Simulation summary

Task: estimate the GGA-PBEsol result for MgTa2O6 [Cmmm] (remark: doubtful).
Answer: hole eff. mass (directional harmonic avg.) 0.895 m_0

Task: estimate the TASK result for RbAlP [C2/m].
Answer: hole eff. mass (directional harmonic avg.) 0.551 m_0